DFT results

With r2SCAN, we obtain for cubic YScCuAl [F-43m] an average volume per atom of 21 Å³/atom.
Calculations on monoclinic CuGa2(SeO3)4 [P21/c] with r2SCAN+rVV10 yield an average volume per atom of 13 Å³/atom.